Computed values

| compound | space group | system | functional | distance from Al to its nearest atom (in the bulk, charge +1) [Å] | Löwdin charge of Al (in the bulk, charge +1) [e] |
|---|---|---|---|---|---|
| CdTe (cadmium telluride) | F-43m | Al replacing Cd at a full screw dislocation, Burgers vector 1/2⟨110⟩, line along ⟨110⟩, core structure: shuffle set, in the middle of a six-membered ring, one defect per 18.5 Å of line | DFT-r2SCAN | 2.66 | 0.26 |